Simulation summary

Q: What does r2SCAN+U and HSE06 give for ZnSc2VO6 (space group P1) (remark: signs depend on the cell's orientation)?
A: The piezoelectric coefficient d31 is 0.5 pC/N, the piezoelectric coefficient d32 is -5.3 pC/N, the piezoelectric coefficient d33 is -11.6 pC/N, the piezoelectric coefficient d34 is 9.3 pC/N, the piezoelectric coefficient d35 is -10.2 pC/N and the piezoelectric coefficient d36 is -2.6 pC/N.

Q: What does HSE06 with spin–orbit coupling give for conduction electrons in cryolite-type Na3GaF6?
A: The maximum PF/τ at 300 K is 3.2 ×10¹⁰ W/(m K² s), the maximum PF/τ at 600 K is 8.8 ×10¹⁰ W/(m K² s) and the maximum PF/τ at 900 K is 16 ×10¹⁰ W/(m K² s).

Q: What does r2SCAN with spin–orbit coupling give for valence-band holes in TlDyTe2 (space group R-3m) (remark: The undoped crystal's own electrons and holes change the coefficient by 10 μV/K or more up to 10¹⁸ per cm³ at 900 K, and the second set's often at heavier doping and lower temperature too. Those values hang on the gap, and on giving electrons and holes the same relaxation time. r2SCAN usually makes a gap too narrow. In the DFT code and without spin-orbit coupling, HSE06 gives these bands a gap of 0.95 eV)?
A: The thermoelectric power (TEP) at 900 K with doping of 1e+18 per cubic centimetre is 220 uV/K, the thermoelectric power (TEP) at 900 K with doping of 1e+19 per cubic centimetre is 240 uV/K and the thermoelectric power (TEP) at 900 K with doping of 1e+20 per cubic centimetre is 100 uV/K.

Q: What does r2SCAN meta-GGA give for CaMg5P4 (space group P-3m1)?
A: The single-axis rms displacement u_rms (Ca, 0 K) is 0.052 Å, the single-axis rms displacement u_rms (Mg, 0 K) is 0.060 Å and the single-axis rms displacement u_rms (P, 0 K) is 0.051 Å.